SiBrCl2* → SiBrCl* + Cl* on the Sc/Si-terminated ScSi(010) surface (lattice constants c < a < b) by rev-vdW-DF2 (remark: the barrier may be too low, as DFT didn't follow the whole path) => transition-state Cl–Si bond length for the bond being broken 2.59 Å, TS imaginary mode frequency with a frozen slab (absolute value) 15 cm⁻¹, net Bader charge of the adsorbate at the transition state -1.20 e, zero-point energy correction to the forward activation energy -0.01 eV